Calculated properties

r2SCAN+rVV10 predicts that wurtzite AlN doped with 8.33% La on the cation sites, with the dopants aligned in continuous columns along the c axis (Al₄₄La₄N₄₈ supercell, cell relaxed to zero stress, no domain walls) (remark: not checked against measurements) has a C11 of 344 GPa, a C12 of 138 GPa, a C13 of 97 GPa, a C33 of 392 GPa and a C44 of 97 GPa.